DFT results

GGA-PBEsol run on cubic TiAuIn (F-43m) finished: computed band gap = 0.44 eV
r2SCAN meta-GGA run on orthorhombic La3TaO7 (C2221) (remark: without LO-TO splitting) finished: highest zone-center phonon frequency = 815 cm-1
GGA-PBEsol run on tetragonal Cs2SiClBr5 (I4mm) finished: static dielectric constant = 6.2
MACE-MPA-0 (machine-learned potential) run on cubic RbYRuH6 (F-43m) finished: formation energy = -0.36 eV/atom
HSE06 hybrid DFT run on orthorhombic Ag3Sn (Pmm2) finished: computed band gap = 0.00 eV; vs measured: Ag3Sn (Pmmn): band gap 0 eV (a metal, no gap)
PET-OMat-S (machine-learned potential) run on monoclinic HfSn3S6Se2 (C2/m) finished: bulk modulus = 35 GPa
vdW-DF2 run on orthorhombic BaCaAg4Sn4 (Cmmm) finished: volume = 29.5 Å³/atom
HSE06+BSE run on orthorhombic lanthanum oxide (La2O3) (Pnma) finished: refractive index at 589 nm with excitons = 2.156; vs measured: La2O3 (phase not stated): refractive index 1.88 (at 525 nm, approximate, for 500-550 nm)
GGA-PBEsol run on tetragonal LaCoAl5 (P4/mmm), at 6 GPa finished: volume = 17.1 Å³/atom
GGA-PBEsol run on orthorhombic Sc2SSe2 (Immm) finished: bulk modulus = 54 GPa
GGA-PBEsol run on CuAgHgSnS4 (I-4) finished: bulk modulus = 68 GPa
DFT-LDA run on SrMgAu2In2 (P-3m1) finished: formation energy = -0.55 eV/atom
DD-r2SCANH run on cubic Ni4SnSiO8 (F-43m) finished: largest spin moment on one atom = 1.713 μB
GGA-PBEsol run on tetragonal InY2AlN4 (I-4) finished: static dielectric constant = 11.9
r2SCAN meta-GGA run on Mg5S4Te (I-4m2), -1% biaxial strain in the (001) plane finished: static dielectric constant = 6.6
r2SCAN meta-GGA run on monoclinic Ca3NbVO8 (Cm) (remark: doubtful) finished: mean electron effective mass = 4.08 m_e
AFQMC run on tetragonal CuAuI2 (P-4m2) finished: cohesive energy = 2.590 eV/atom
GGA-PBEsol run on KGaGe (P63/mmc) (remark: without LO-TO splitting) finished: highest zone-center phonon frequency = 272 cm-1
DD-RSH-CAM run on tetragonal SbVO4 (I41/amd) finished: computed smallest direct gap = 2.939 eV
rev-vdW-DF2 run on PbSnSeTe (Amm2), +2% biaxial strain in the (010) plane finished: energy relative to the unstrained cell = 3.421 meV/atom, mean in-plane stress, positive in tension = 0.972 GPa
DFT-LDA run on orthorhombic TiCoCuAl (Pmmm) (remark: doubtful: it includes the strain energy of another functional's geometry) finished: formation energy = -0.37 eV/atom
PET-OMat-S (machine-learned potential) run on monoclinic CaY4Se7 (Cm) finished: volume = 26.5 Å³/atom
PET-OMAD-S (machine-learned potential) run on monoclinic CsAgAsCl6 (C2) (remark: without LO-TO splitting) finished: highest zone-center phonon frequency = 274 cm-1
r2SCAN meta-GGA run on tetragonal ScInAl2N4 (P-4m2), +0.8% biaxial strain in the (001) plane finished: strain normal to the (001) plane = -1.027 %